Simulation summary

tetragonal Li4NbO4 [I4/m, tetragonal] (+3% uniaxial strain along [100]) was studied in DFT (PBE) (remark: doubtful), where its electronic DOS in a window of about ±0.2 eV centered on the Fermi energy equals 0.029 states/eV per atom. half-Heusler MgCuBi (+0.75% biaxial strain in the (110) plane) was studied in DFT (r2SCAN), where its electronic DOS in a window of about ±0.2 eV centered on the Fermi energy equals 0.159 states/eV per atom, its average v_F equals 7.338 10⁵ m/s, its E(ε) − E(0) equals 0.984 meV/atom and its average in-plane stress (tensile positive) equals 0.924 GPa. Within r²SCAN+rVV10, L12 TaCo3 (+3% biaxial strain in the (111) plane) is found to have an electronic DOS in a window of about ±0.2 eV centered on the Fermi energy of 0.758 states/eV per atom and an average v_F of 2.806 10⁵ m/s. orthorhombic ordered NiGe0.5Si0.5 [Pmm2, orthorhombic] (+0.8% uniaxial strain along [100]) was studied in DFT-LDA, where its electronic DOS in a window of about ±0.2 eV centered on the Fermi energy equals 0.290 states/eV per atom, its average v_F equals 6.003 10⁵ m/s, its E(ε) − E(0) equals 0.122 meV/atom and its uniaxial stress (tension positive) equals 0.431 GPa.